First-principles data

crystal; space group; theory; result
2H-stannic sulfide; -; r²SCAN+rVV10; "shear modulus 23 GPa; Young's modulus E 56 GPa"
Pb₂F₃; Pca2₁, orthorhombic; r²SCAN+rVV10; heat of formation -2.3 eV atom⁻¹